Computed values

* Sr$_{2}$ZrTaO$_{6}$ (Fm$\bar{3}$m): r2SCAN volume per atom 13.7 Å³ per atom
* C6H5BrN2 (P-1): PET-MAD-S 1.6+D3(BJ) (machine-learned potential) volume per atom 12.4 Å³ per atom